DFT results

Al2BNAsP in Cm by LAK (remark: doubtful: it includes the strain energy of another functional's geometry) => energy of mixing ΔE_mix (reference states: Al2BNP2 and Al2BNAs2, both in space group Cm) -7.551 meV per atom